Interstitial H in 3C-SiC (space group F-43m) (3C polytype, charge 0, spin 1/2, about Cs symmetry, nucleus: C with 4 Si at 1.87 to 1.89 Å, 4.42 Å from the atom with the most spin, mean of 3 alike) was studied in r2SCAN on HSE06 geometries (remark: this charge is never the stable one; the cell is far too small for this state; in a test radical the isotropic part was over 25% off the all-electron value), where its isotropic HFCC for ¹³C equals 30.7 MHz and its anisotropic ¹³C HFC A_aniso (A∥ = A_iso + 2A_aniso) equals 0.32 MHz.

Within HSE06, Cl_C in cubic diamond (C) (charge 0, spin 3/2, about C2v symmetry, nucleus: C with 4 C at 1.52 to 1.55 Å, 2.3 Å from the atom with the most spin, mean of 2 alike) (remark: the ground state is unsure) is found to have an isotropic HFCC for ¹³C of 9.13 MHz, an anisotropic ¹³C HFC A_aniso (A∥ = A_iso + 2A_aniso) of 0.78 MHz, a Voronoi spin population of the atom of 0.022 electrons, a Ns↑ − Ns↓ in the atom's PAW sphere of 0.004 electrons and a l = 1 component of the spin population in the atom's PAW sphere of 0.008 electrons.